Computed values

## Mg4Zn3O7 (space group R-3m), +2.4% biaxial strain in the (0001) plane, other dimensions held
MACE-MPA-0 (machine-learned potential) results
energy relative to the unstrained cell: 13.32 meV/atom
mean in-plane stress, positive in tension: 8.513 GPa

## WC-type CCr (space group P-6m2), (0001) in-plane biaxial strain of -3%, no out-of-plane cell relaxation
MACE-MPA-0 (machine-learned potential) results
energy relative to the unstrained cell: 40.56 meV/atom
mean in-plane stress, positive in tension: -30.42 GPa

## rock-salt ClLi (space group Fm-3m), (110) in-plane biaxial strain of +2.4%, no out-of-plane cell relaxation
PBEsol results
energy relative to the unstrained cell: 4.228 meV/atom
mean in-plane stress, positive in tension: 1.855 GPa

## GaN, (0001) plane strained biaxially by +1%
GFN1-xTB (tight binding) results
energy relative to the unstrained cell: 1.710 meV/atom
mean in-plane stress, positive in tension: 2.091 GPa

## Cr3O6Ti (space group R3), +2% [1-100] uniaxial strain, lateral dimensions fixed
MACE-MPA-0 (machine-learned potential) results
energy relative to the unstrained cell: 3.378 meV/atom
uniaxial stress, positive in tension: 5.080 GPa

## Al2Ga2GeO8 (space group Cm), -2% uniaxial strain parallel to [001]
PBEsol results
energy relative to the unstrained cell: 3.336 meV/atom
uniaxial stress, positive in tension: -4.911 GPa

## Al4As2PSb (space group Pmm2), +1% [001] uniaxial strain, lateral dimensions fixed
PBEsol results
energy relative to the unstrained cell: 0.710 meV/atom
uniaxial stress, positive in tension: 1.012 GPa

## ordered In0.5Ga0.5P (space group Pmn2_1), (001) in-plane biaxial strain of -2.25%, no out-of-plane cell relaxation
r²SCAN results
energy relative to the unstrained cell: 13.08 meV/atom
mean in-plane stress, positive in tension: -4.290 GPa